DFT results

Crystal, Space group, Functional, Density [g/cm³], Average nearest-neighbour interatomic distance [Å], a-axis length [Å], Lattice parameter c [Å], Average distance from the Zn site to its 2 nearest neighbors [Å]
MgZnCu2N, "P4/mmm, No. 123", r2SCAN, 5.648, 2.155, 3.837, 4.609, 2.305